## ScPtNiIn in I4̄m2
r2SCAN+rVV10 results
density of states within about 0.4 eV of the Fermi level: 0.552 states/eV per atom

## VMoN in Imma
DFT (LDA) results
density of states within about 0.2 eV of the Fermi level: 0.495 states/eV per atom

## SrAuSi₃ in I4mm
DFT-PBEsol results
remark: doubtful
Drude plasma energy (along c): 2.609 eV

## ZrNb₂ in Cmcm
DFT-r2SCAN results
lowest optical phonon at the zone centre (negative if imaginary): 70.16 cm⁻¹

## Y₃NiCu₂Al₃ in P6̄2m
DFT-PBEsol results
lowest optical phonon at the zone centre (negative if imaginary): 113.4 cm⁻¹
resistivity from phonons at 300 K (in the basal plane): 73.51 μΩ cm
resistivity from phonons at 300 K (along c): 31.65 μΩ cm
electron-phonon coupling constant λ: 0.547
electrons' mean free path at 300 K: 3.273 nm

## Ti₆Al₂N in Fm3̄m
DFT-HSE06 results
density of states within about 0.2 eV of the Fermi level: 0.981 states/eV per atom

## nickel trialuminide in Pmmm
EAM (force field) results
remark: doubtful: it relaxed to a cell whose proportions differ from the given one's by over 8%
lowest optical phonon at the zone centre (negative if imaginary): 114.0 cm⁻¹

## Fe₂AuC in C2/m
DFT-PBEsol results
remark: doubtful: two programs disagree under PBEsol
highest zone-centre vibration of the computed cell: 724.0 cm⁻¹

## Al3NPAs in Imm2, at 10 GPa
BLYP results
volume: 16.7 Å³ per atom

## PdCu₄Sn in F4̄3m
r2SCAN-L results
density of states within about 0.2 eV of the Fermi level: 0.482 states/eV per atom

## Ta₂VCo in Immm
DFT-PBEsol results
volume: 14.4 Å³ per atom

## ordered Ga₀.₂₅Al₀.₇₅N in I4̄2m
DFT-PBEsol results
bulk modulus: 198 GPa